Calculated properties

At the r2SCAN meta-GGA level, CeIr5Si2 (Immm) shows a largest atomic moment of 0.45 μB, a magnetisation of 0.03 T, a size of the spin polarisation at Fermi level of 4 % and a lead of parallel spins over the best other order of 2 meV per magnetic atom.